First-principles data

crystal	space group	system	theory	Gd Mössbauer isomer shift with respect to a source in SmPd$_3$ [mm/s]	quadrupole coupling eQV_zz at the Gd site [mm/s]	V$_{zz}$(Gd) [×10²¹ V/m²]	Gd quadrupolar asymmetry parameter η$_Q$
NaGdPo$_2$	R$\bar{3}$m	155Gd Mössbauer effect	r2SCAN+rVV10	0.54	-0.17	-0.38	0.17
CsGdMo2O8	P2/c	155Gd Mössbauer spectrum	r2SCAN	0.57	-5.65	-12.8	0.06
GdCo$_9$Si$_4$	I4/mcm	155Gd Mössbauer effect	r2SCAN	0.56	2.37	5.38	0.00
Cs$_2$GdScSe$_4$	P$\bar{3}$m1	155Gd Mössbauer effect	r2SCAN+rVV10	0.51	0.46	1.04	0.05
GdPSe$_3$S	P$\bar{1}$	155Gd Mössbauer effect	r2SCAN+rVV10	0.56	-3.58	-8.14	0.46
FrGdS$_4$	P4/nbm	155Gd Mössbauer effect	r2SCAN+rVV10	0.57	1.74	3.96	0.00
CaGdPt$_2$	P4/mmm	155Gd Mössbauer effect	r2SCAN	0.17	1.20	2.72	0.00
GdGa$_2$	P6/mmm	155Gd Mössbauer effect	r2SCAN	0.59	1.47	3.33	0.16
GdCuSb$_2$	P4/nmm	155Gd Mössbauer effect	r2SCAN	0.67	0.57	1.29	0.04
RbGdTe$_2$	R$\bar{3}$m	155Gd Mössbauer effect	r2SCAN+rVV10	0.54	0.38	0.86	0.08
Ba$_2$GdInSe$_5$	Cmc2$_1$	155Gd Mössbauer effect	r2SCAN+rVV10	0.50	1.50	3.42	0.76
GdTaO4	Cmc21	155Gd Mössbauer spectrum	r2SCAN	0.60	11.57	26.3	0.13
C12H9GdN2O8	Cc	155Gd Mössbauer spectrum	r2SCAN+rVV10	0.56	2.05	4.65	0.23
KGdSiSe4	P21	155Gd Mössbauer spectrum	r2SCAN+rVV10	0.57	-3.13	-7.10	0.73
GdRh$_4$B$_4$	P4$_2$/nmc	155Gd Mössbauer effect	r2SCAN	0.51	-5.14	-11.7	0.00
CeGdCl$_3$	C2/m	155Gd Mössbauer effect	r2SCAN	0.55	-1.72	-3.90	0.43